{"formula": "orthorhombic SrGeO2", "sg": "Pbcm, No. 57", "xc": "r2SCAN", "average volume per atom [A^3/atom]": 16.4}
{"formula": "orthorhombic AgAsSe3", "sg": "Cmce, No. 64", "xc": "PET-MAD, harmonic, on a structure that the potential relaxed and DFT didn't", "frequency of the softest zone-centre optic mode with a machine-learning interatomic potential (negative when imaginary) [1/cm]": 19, "highest Γ-point phonon frequency without LO-TO splitting (machine-learning potential) [1/cm]": 284, "phonon ω_min over cell-doubling q (ML potential, < 0 if imaginary) [1/cm]": 13, "most negative phonon frequency (MLIP, 0 if no imaginary modes) [1/cm]": 0, "highest phonon wavenumber calculated with a machine-learning force field [1/cm]": 288, "MLIP-predicted mean phonon wavenumber [1/cm]": 122}